| formula | space group | functional | enthalpy of formation [eV atom⁻¹] | lab value |
|---|---|---|---|---|
| titanium(III) oxyfluoride (TiOF) | P21/c | GGA-PBEsol | -3.12 | - |
| Cu8Ge7N8O8Ti | Cm | r2SCANh | -0.78 | - |
| Sn | Fm-3m | r²SCAN | 0.25 | Sn (grey tin, Fd-3m): formation enthalpy -2.09 kJ/mol (298 K, relative to white tin) |
| AlGe3Mo2 | P3212 | r²SCAN | -0.19 | - |
| BiInO6Te | P-31c | r²SCAN | -1.40 | - |
| CaGe2Ir | Immm | r²SCAN | -0.65 | - |
| Ba2In2Sb3 | C2/m | r²SCAN | -0.81 | - |
| InRb3S3 | C2/m | HSE | -1.17 | - |